crystal & symmetry & case & theory & remark & density of states within about 0.2 eV of the Fermi level [states/eV per atom] \\
\hline
AuF2 & Cmce & sheet, 4 layers & r²SCAN+D4 & doubtful: the k-mesh, or the interpolation on it, may be too coarse & 0.372 \\
CaYAuSn & F-43m & (1 1 0) facet, 12.9 Å slab & LDA & - & 0.397 \\
In5AlAs3Sb3 & Amm2 & (0 1 0) facet, 8.6 Å slab & PBEsol & - & 0.446 \\
LuCo2Ge2 & I4/mmm & (1 0 0) facet, 7.7 Å slab & vdW-DF-cx & - & 0.812 \\